{"compound": "Ag9Cu intermetallic", "space_group": "Pmmm, no. 47", "method": "GFN1-xTB (tight binding)", "shear modulus (Hill average) [GPa]": 19.00, "Young's modulus (Hill average) [GPa]": 53.90, "Poisson's ratio (Hill average)": 0.418, "longitudinal speed of sound in a polycrystal [km/s]": 3.812, "transverse speed of sound in a polycrystal [km/s]": 1.430, "elastic Debye temperature [K]": 182.7}